Calculated properties

We ran r2SCAN on Au2Zn [I4/mmm, tetragonal] and found that its elastic constant (C11) is 154 GPa, its elastic constant (C12) is 133 GPa, its elastic constant (C13) is 139 GPa, its elastic constant (C33) is 140 GPa, its elastic constant (C44) is 43.3 GPa and its elastic constant (C66) is 32.7 GPa.